PET-OMat-S (machine-learned potential) run on wadsleyite (Mg2SiO4) in Imma, neutral Mg vacancy (site 2 of 3), 28-atom cell, from the pure elements finished: energy of formation = 8.42 eV
PBE run on Ga5AlN6 in Cm, neutral V_Ga (site 4 of 5), 36-atom host supercell, chemical potentials taken from the elemental phases (remark: doubtful: it includes the strain energy of another functional's geometry) finished: energy of formation = 7.04 eV
PBEsol run on RuO2 in Pa-3, neutral O vacancy, 24-atom cell, O-rich finished: energy of formation = 3.97 eV
PBEsol run on ordered HfGe0.5Si0.5O4 in I-4, neutral Si_Hf (site 2 of 2), 24-atom host supercell, chemical potentials taken from the elemental phases (remark: doubtful: it includes the strain energy of another functional's geometry) finished: energy of formation = 6.79 eV
r2SCAN+rVV10 run on Re3MoO12 in P4/mmm, neutral O vacancy (site 5 of 5), 32-atom cell, from the pure elements (remark: doubtful: it includes the strain energy of another functional's geometry) finished: energy of formation = 3.45 eV
PET-OMat-S (machine-learned potential) run on Ge3SSeTe in P3m1, neutral Te_Se, 24-atom host supercell, chemical potentials taken from the elemental phases finished: energy of formation = 0.34 eV
PET-OMat-S (machine-learned potential) run on Ga2TeSe, neutral Ga vacancy (next to 1 Ga and 3 Te) in a sheet, 36-atom cell, from the pure elements finished: energy of formation = 2.17 eV
RPBE run on pyrite-type platinum dibismuthide in Pa-3, neutral Bi_i, supercell size: 24 atoms, chemical potential limit: Bi-rich (remark: doubtful: it includes the strain energy of another functional's geometry) finished: energy of formation = 4.45 eV
r2SCAN run on α-Bi2SeO5 in Aem2, neutral Bi vacancy (site 2 of 3), 32-atom cell, from the pure elements (remark: doubtful: it includes the strain energy of another functional's geometry) finished: energy of formation = 6.36 eV
PW91 run on MgCdS2 in P3m1, neutral S interstitial, 36-atom cell, from the pure elements (remark: doubtful: it includes the strain energy of another functional's geometry) finished: energy of formation = 1.94 eV
PET-OMat-S+D3(BJ) (machine-learned potential) run on ordered SnSe0.5S1.5, neutral V_S in a sheet, 36-atom host supercell, chemical potentials taken from the elemental phases finished: energy of formation = 1.82 eV
SCAN run on ordered Mg0.625Hg0.375 in P63/mcm, neutral Hg_Mg (8-fold site), supercell size: 32 atoms, chemical potential limit: Mg-rich (remark: doubtful: it includes the strain energy of another functional's geometry) finished: energy of formation = 1.70 eV